crystal  case  method  remark  result
substitutionally Zr-doped MgZnO2 (Pmc21, 12.5% of Mg sites, 2.6×10²¹ cm⁻³)  ordered alloy, periodic array of neutral dopants, at the undoped r2SCAN lattice, site symmetry m, no spin-orbit coupling  LAK on r²SCAN geometries  not checked against measurements; the host is distorted throughout the cell; another form is close in energy, and other methods may prefer it  computed mean energy of the second-lowest impurity band in the gap (above the valence band edge) 3.11 eV; computed bottom of the second-lowest impurity band in the gap (above the valence band edge) 2.42 eV; computed top of the second-lowest impurity band in the gap (above the valence band edge) 3.33 eV; filling of the second-lowest impurity band in the gap 100 %; share on Zr of the second-lowest impurity band in the gap 11 %; share on Zr's neighbors of the second-lowest impurity band in the gap 17 %
hexagonal SiC (4H, P6₃mc) with 1.3×10²¹ Zn atoms/cm³ occupying 2.78% of the C positions  periodic array of neutral dopants, site beside 4 Si (hexagonal), at the undoped r2SCAN lattice, site symmetry 3m, no spin-orbit coupling  r2SCAN  not checked against measurements; another form is close in energy, and other methods may prefer it  computed mean energy of the second-lowest impurity band in the gap (above the valence band edge) 1.51 eV; computed bottom of the second-lowest impurity band in the gap (above the valence band edge) 1.31 eV; computed top of the second-lowest impurity band in the gap (above the valence band edge) 2.19 eV; filling of the second-lowest impurity band in the gap 81 %; share on Zn of the second-lowest impurity band in the gap 28 %; share on Zn's neighbors of the second-lowest impurity band in the gap 29 %